Simulation summary

Q: What does GGA-PBEsol give for the band of the antisymmetric B-O stretch of OH bonded to B (one mode per cell) at the reacting site before the step B-O-H* + Hf(NMe2)4 → B-O-Hf(NMe2)3* + HNMe2 (earlier: BCl3 binds at O-H and loses Cl as HCl, then H2O replaces the grafted group's Cl with OH, releasing HCl (twice)) on SiO2(101) (α-cristobalite, 4.9 single silanols/nm²) (lateral cell size 1.6 nm²)?
A: The mean length of the stretching bonds is 1.378 Å.